According to first-order quasi-harmonic phonons in HSE06 (with r2SCAN's k-mesh correction), Cs2GaAlTe4 (I-42m) has a fraction of the positive contribution to thermal expansion canceled by modes with negative Grüneisen parameters at room temperature (HSE06) of 0.00 %.